First-principles data

1. FeRuAl$_2$ (space group #123): r2SCAN field gradient Vzz (Al) -0.88 ×10²¹ V/m², field gradient's asymmetry (Al) 0.65, quadrupole coupling size (Al) 3.12 MHz, highest NQR line (Al) 0.873 MHz
2. Rb$_3$Nb$_2$Br$_9$ (space group #194): r²SCAN+rVV10 mean Bader basin volume (Rb) 28.7 Å³, mean Bader basin volume (Nb) 14.0 Å³, mean Bader basin volume (Br) 36.0 Å³
3. CaCrCoP2 (space group I-4m2): r2SCAN field gradient Vzz (P) -3.81 ×10²¹ V/m², field gradient's asymmetry (P) 0.58
4. 3R-AgScO$_2$: r2SCAN shear modulus 39.7 GPa, Young's modulus 109 GPa, Poisson ratio 0.37, density 5.57 g/cm³, hydrostatic bulk modulus 133 GPa, universal anisotropy index 7.1
5. Li2SrNpF8 (space group C2): r²SCAN+U magnetisation 0.22 T
6. Mg2ZnAl (space group Cm): r2SCAN states at the Fermi level per eV per atom of its element (Zn 3d) 0.009, states at the Fermi level per eV per atom of its element (Al 3p) 0.42
7. C$_9$H$_{15}$NO$_4$ (space group #2): r²SCAN+SOC valence spin splitting 0.00 meV, valence spin splitting coefficient α 0.00 eV Å, conduction spin splitting 0.00 meV, conduction spin splitting coefficient α 0.00 eV Å
8. NbSe$_2$IBr (space group #2): r²SCAN+rVV10 nearest neighbours (Se–Se) 2.29 Å, nearest neighbours (Nb–Se) 2.61 Å, nearest neighbours (Nb–Br) 2.77 Å, nearest neighbours (Nb–I) 2.99 Å